With r²SCAN, we obtain for CaMgSe2 (P4/mmm) (remark: without LO-TO splitting) a highest zone-center phonon frequency of 242 cm-1.